one Ir adatom on the Cu(111) surface biaxially compressed by 1.5% was studied in transition-state theory on PBEsol with r2SCAN+rVV10's prefactor (remark: not checked against measurements), where its rate per path of hopping in the easiest direction (25 °C) equals 4.5e+10 s⁻¹ and its rate per path of hopping in the easiest direction (100 °C) equals 9.7e+10 s⁻¹.

a single Mo adatom on W(110) with Ti in a quarter of its top layer was studied in transition-state theory on RPBE with r2SCAN+rVV10's prefactor (remark: not checked against measurements; the added element's arrangement is assumed), where its rate per path of hopping in the easiest direction (25 °C) equals 4.1e-11 s⁻¹, its rate per path of hopping in the easiest direction (100 °C) equals 1.6e-06 s⁻¹, its rate per path of hopping in the easiest direction (250 °C) equals 0.29 s⁻¹ and its rate per path of hopping in the easiest direction (400 °C) equals 230 s⁻¹.

an individual Ir ad-atom on Ir(111) whose topmost layer has one in four atoms replaced by Ru was studied in transition-state theory on PBEsol with r2SCAN+rVV10's prefactor (remark: not checked against measurements; the added element's arrangement is assumed), where its rate per path of hopping in the easiest direction (25 °C) equals 19000 s⁻¹, its rate per path of hopping in the easiest direction (100 °C) equals 810000 s⁻¹, its rate per path of hopping in the easiest direction (250 °C) equals 5.7e+07 s⁻¹ and its rate per path of hopping in the easiest direction (400 °C) equals 6.1e+08 s⁻¹.

a lone tungsten adatom on a pseudomorphic Nb monolayer film on Ta(110) was studied in transition-state theory on PBEsol with r2SCAN+rVV10's prefactor (remark: not checked against measurements; the added element's arrangement is assumed), where its rate per path of hopping in the easiest direction (25 °C) equals 210 s⁻¹, its rate per path of hopping in the easiest direction (100 °C) equals 20000 s⁻¹, its rate per path of hopping in the easiest direction (250 °C) equals 3.7e+06 s⁻¹ and its rate per path of hopping in the easiest direction (400 °C) equals 6.6e+07 s⁻¹.

Cu on Ru(0001)-supported pseudomorphic bilayer Ir (one adatom) was studied in transition-state theory on r2SCAN+rVV10 (remark: not checked against measurements; the program warned about an electronic state; the added element's arrangement is assumed), where its rate per path of hopping in the easiest direction (25 °C) equals 4.4e+09 s⁻¹, its rate per path of hopping in the easiest direction (100 °C) equals 1.5e+10 s⁻¹ and its rate per path of hopping in the easiest direction (250 °C) equals 6.4e+10 s⁻¹.

Within transition-state theory on r2SCAN+rVV10, a lone tungsten adatom on a pseudomorphic Pd monolayer film on Mo(110) (remark: not checked against measurements; the adatom is metastable, as it's lower once it enters or rearranges the surface; the added element's arrangement is assumed) is found to have a rate per path of hopping in the easiest direction (25 °C) of 0.0018 s⁻¹, a rate per path of hopping in the easiest direction (100 °C) of 2.4 s⁻¹, a rate per path of hopping in the easiest direction (250 °C) of 8600 s⁻¹ and a rate per path of hopping in the easiest direction (400 °C) of 810000 s⁻¹.

Within transition-state theory on RPBE, a single Na adatom on Co(0001) (remark: the same calculation in r2SCAN+rVV10 missed its lab check on barriers; the prefactor is assumed, and may be tenfold off; only a scale, as the barrier is under 3 kT) is found to have a rate per path of hopping in the easiest direction (25 °C) of 5.1e+12 s⁻¹, a rate per path of hopping in the easiest direction (100 °C) of 6.7e+12 s⁻¹, a rate per path of hopping in the easiest direction (250 °C) of 9.8e+12 s⁻¹ and a rate per path of hopping in the easiest direction (400 °C) of 1.3e+13 s⁻¹.

Within transition-state theory on r2SCAN+rVV10, an isolated Zn adatom on Zn(0001) (remark: this method missed its lab check on barriers; only a scale, as the barrier is under 3 kT) is found to have a rate per path of hopping in the easiest direction (25 °C) of 4.4e+11 s⁻¹, a rate per path of hopping in the easiest direction (100 °C) of 4.7e+11 s⁻¹, a rate per path of hopping in the easiest direction (250 °C) of 5.1e+11 s⁻¹ and a rate per path of hopping in the easiest direction (400 °C) of 5.4e+11 s⁻¹.

Within transition-state theory on rev-vdW-DF2, a single Ag adatom on bare Ti-terminated TiN(111) (remark: the same calculation in r2SCAN+rVV10 missed its lab check on barriers; the program warned about an electronic state) is found to have a rate per path of hopping in the easiest direction (25 °C) of 4.4e+10 s⁻¹.

a cobalt adatom on rhodium (100) was studied in transition-state theory on PBEsol with r2SCAN+rVV10's prefactor (remark: the same calculation in r2SCAN+rVV10 missed its lab check on barriers), where its rate per path of hopping in the easiest direction (25 °C) equals 0.0034 s⁻¹, its rate per path of hopping in the easiest direction (100 °C) equals 3.6 s⁻¹, its rate per path of hopping in the easiest direction (250 °C) equals 10000 s⁻¹ and its rate per path of hopping in the easiest direction (400 °C) equals 820000 s⁻¹.

Ir/NiAl(110) (single adatom, bare surface) was studied in transition-state theory on rev-vdW-DF2 with r2SCAN+rVV10's prefactor (remark: the same calculation in r2SCAN+rVV10 missed its lab check on barriers), where its rate per path of hopping in the easiest direction (25 °C) equals 16 s⁻¹, its rate per path of hopping in the easiest direction (100 °C) equals 2900 s⁻¹, its rate per path of hopping in the easiest direction (250 °C) equals 1.1e+06 s⁻¹ and its rate per path of hopping in the easiest direction (400 °C) equals 2.8e+07 s⁻¹.